Calculated properties

We ran r2SCAN on In2V3TiGe2 in No. 156 and found that its theoretical energy band gap is 0.00 eV.
We ran LDA on AgFe2SbTe4 in I-42m (remark: not the ground state) and found that its theoretical energy band gap is 0.00 eV.
When GaPtHfLi in No. 216 is calculated with TASK, the electron effective mass is 2.13 m_e.
When Sc2PSbO8 in No. 65 is calculated with PBEsol, the electron effective mass is 0.37 m_e.